Calculated properties

trigonal BiGaO4 (#152) / PBE (remark: doubtful) / reciprocal of the direction-averaged inverse hole effective mass 5.091 m₀
monoclinic NiPt2CoSi4 (#6), at 1.5 gigapascals / r²SCAN / electronic DOS in a window of about ±0.2 eV centered on the Fermi energy 0.274 states/eV per atom